tetragonal GdIr2Ga2 [#139]; AM05+U; density of electronic states g(E) within roughly 0.2 eV on either side of the Fermi level: 0.477 states/eV per atom; spin polarization near the Fermi level: -6.70 %; largest local magnetic moment (spin contribution): 6.937 μB
orthorhombic LaSbS2F2 [#31], +2.25% biaxial strain parallel to (001); PET-OMAD-S (machine-learned potential); energy relative to the unstrained structure: 7.089 meV per atom; direction-averaged in-plane stress σip (positive for tension): 1.830 GPa
orthorhombic IrAl2 [#71]; r²SCAN; density of electronic states g(E) within roughly 0.2 eV on either side of the Fermi level: 0.169 states/eV per atom; average vF: 8.336 10⁵ m/s; polarization-averaged intraband plasma energy: 4.796 eV; direction-averaged ρλ: 18.78 10⁻¹⁶ Ω m²
monoclinic V5Co [#10]; PBEsol; volume per atom: 12.3 A^3/atom